Compound	Symmetry	Method	B0 [GPa]
Al7P6Sb	Cm, no. 8	PET-OMAD-S (machine-learned potential)	77